At the PBE level, SmTaON2 (P212121) shows a V/N of 13 Å3/atom.

According to r2SCAN+U fit to orders, Monte Carlo, tetragonal Ac2NiMnO6 (I4/m) has a T_C (energy-mapping method) of 321 K.

According to r2SCAN+rVV10, hexagonal K2Mg2(CO3)3 (P63/mmc) has an E_f of -2.1 eV/atom.

At the HSE06 level, tetragonal CsSrBi (P4/nmm) shows a computed electronic band gap of 1.3 eV.

At the PBE level, monoclinic YbCuGa3 (C2/m) shows a volumetric mass density of 8.00 g/cm³, an energy above the convex hull of competing phases of 8 meV per atom, a cohesive energy of 3.02 eV/atom and a DOS at E_F of 0.54 per eV per atom.

According to r2SCAN, cubic LiMnCoAs (F-43m) has a volumetric mass density of 6.80 g/cm³, a cohesive energy of 3.34 eV/atom and a DOS at E_F of 0.304 per eV per atom.

At the PBE level, orthorhombic Li7Sn2 (Cmmm) shows a volumetric mass density of 2.97 g/cm³, an energy above the convex hull of competing phases of 5 meV per atom, a cohesive energy of 2.33 eV/atom and a DOS at E_F of 0.18 per eV per atom. As measured, Li7Sn2 (Cmmm) has a density of 2.99 g/cm³ (orthorhombic, directly measured density).

At the r2SCAN+U level, FeOCl (Pmmn) shows a largest atom-resolved magnetic moment of 3.90 μ_B, a saturation magnetization of 0.00 T and an energy by which FM order is favored over the best competing order of -108 meV per magnetic atom.

At the r2SCAN level, tetragonal W4NiSi3 (I4/mcm) shows a total magnetic moment per atom of 0.0 μB/atom.

At the r2SCAN+U level, tetragonal Tl2CrCl5 (P4/mmm) shows an E_f of -1.3 eV/atom.

According to r2SCAN+rVV10, tetragonal Th2NiC2 (I4/mmm) has a V/N of 17 Å3/atom.

At the r2SCAN level, FeTiF6 (R-3) shows a total magnetic moment per atom of 0.5 μB/atom.

According to r2SCAN, Gd3Nb2N6 (I4/mmm) has a computed electronic band gap of 0.0 eV.

At the r2SCAN level, ZrNiAl (P-62m) shows a volumetric mass density of 6.18 g/cm³, an energy above the convex hull of competing phases of -60 meV per atom, a cohesive energy of 5.32 eV/atom and a DOS at E_F of 0.34 per eV per atom.

According to PBE, Sr2Gd3Mg4 (I4/mmm) has a volumetric mass density of 4.22 g/cm³, an energy above the convex hull of competing phases of 20 meV per atom, a cohesive energy of 2.32 eV/atom and a DOS at E_F of 1.29 per eV per atom.

At the r2SCAN+U level, monoclinic KCuCo3O8 (C2/m) (remark: the magnetic order is undecided) shows a largest atom-resolved magnetic moment of 0.98 μ_B and a saturation magnetization of 0.07 T.

According to HSE06, orthorhombic YCuMgSeS2 (Cmcm) has a V/N of 20 Å3/atom.

According to r2SCAN, monoclinic KLaNbMoO6 (C2/m) has a computed electronic band gap of 0.8 eV.

At the diffusion Monte Carlo on cohesion (with LDA's fixed nodes, against r2SCAN) level, Rb2LiScBr6 (Fm-3m) shows a change in cohesive energy on going from DFT to diffusion QMC of 0.15 eV/atom.

According to r2SCAN+rVV10, Ti2PbC MAX phase has a volumetric mass density of 8.48 g/cm³, an energy above the convex hull of competing phases of -37 meV per atom, a cohesive energy of 5.87 eV/atom and a DOS at E_F of 0.50 per eV per atom. Experiment gives it a density of 8.55 g/cm³ (theoretical density from lattice parameters).

At the PBEsol+DMFT at 600 K, paramagnetic level, orthorhombic Ca2VO4 (Cmce) (double counting: following, kelvin: 600) shows a DMFT spectral gap in the paramagnetic state of 0.0 eV, a DMFT mass enhancement of 2.4, a DMFT electronic specific heat coefficient per formula unit of 32.7 mJ/(mol K²), a largest dynamically screened local magnetic moment along a single axis in the paramagnetic phase (DMFT) of 0.7 μ_B and a maximum DMFT instantaneous local moment √⟨m_z²⟩ of 1.57 μ_B.

At the r2SCAN+rVV10 level, Pd2IBrCl2 (Pc) shows a computed E_g^dir of 0.72 eV.

According to r2SCAN, TmPd2Si (Pnma) has a volumetric mass density of 9.99 g/cm³, an energy above the convex hull of competing phases of -9 meV per atom and a DOS at E_F of 0.32 per eV per atom.

According to r2SCAN, triclinic Cr7Se9Br3 (P1) has a largest atom-resolved magnetic moment of 3.08 μ_B, a saturation magnetization of 0.58 T and an energy by which FM order is favored over the best competing order of 10.5 meV per magnetic atom.

According to PBE, monoclinic BaSc2O4 (P21/m) has a total magnetic moment per atom of 0.0 μB/atom.

At the PBE level, orthorhombic CeBC3 (Amm2) shows a computed electronic band gap of 0.0 eV.

At the r2SCAN+rVV10 level, orthorhombic vanadium(II) oxide (Pmmn) shows a volumetric mass density of 5.78 g/cm³ and a cohesive energy of 6.17 eV/atom. Experiment gives VO (Fm-3m) a density of 5.76 g/cm³ (288 to 298 K). Experiment gives VO (cubic, Fm-3m) a cohesive energy of 6.1555 eV per atom (0 K).

According to PBE, ZrNbF6 (Fm-3m) has a total magnetic moment per atom of 0.0 μB/atom.

According to r2SCAN+U, orthorhombic Sr2Pb2CuFeO6 (Pnc2) has an E_f of -1.9 eV/atom.

According to r2SCAN, cubic LaNi (Fm-3m) has a total magnetic moment per atom of 0.0 μB/atom.

According to the study of doping limits (r2SCAN, against HSE06's band edges), LiSbO3 (R-3) has an n-type doping limit below the CBM of -0.02 eV.

According to r2SCAN, trigonal KTaV2O8 (P-3m1) (NSP calculation) has an E_f of -2.7 eV/atom.